Calculations on the reaction Si-C + NH3 → Si-NH2 + H-C of one molecule with one Si-C bond in Si₃₆N₂₂C₂₈H₅₄ model of a-SiCN:H at 39 at% H (at the saddle point for one representative bond, initial d(Si–C) = 1.85 Å, attacked Si bound to 1 N + 3 C, leaving C to 1 H + 3 Si, initial angles to the bond at C = 104°, 111°, 116°) with r2SCAN+rVV10 (remark: the glass is a bond-switching model) yield an imaginary wavenumber with the rest of the glass held still of 435 cm-1, a distance from the attacked Si to the leaving C of 2.91 Å, a distance from the attacked Si to the molecule's N of 1.83 Å, a distance from the molecule's N to the transferred H of 1.11 Å and a distance from the leaving C to the transferred H of 1.57 Å. Calculations on the reaction Si2* → 2 Si* on Al/Ir-terminated IrAl(110) with harmonic transition-state theory on RPBE//rev-vdW-DF2 (remark: the saddle is mainly another motion than the bond's breaking) yield a log10 of the forward rate constant in s⁻¹ (200 °C) of 11.7, a log10 of the forward rate constant in s⁻¹ (300 °C) of 11.9, a log10 of the forward rate constant in s⁻¹ (400 °C) of 12.0 and a log10 of the backward rate constant in s⁻¹ (300 °C, per site at unit coverages) of 5.9.